First-principles data

Within r2SCAN meta-GGA, KBaBiUO$_{7}$ [#74] (temperature: 300) is found to have a c-axis phonon thermal conductivity κ$_{ph}$ at T = 300 K (Boltzmann transport equation, r²SCAN meta-GGA) of 1.62 W/m·K.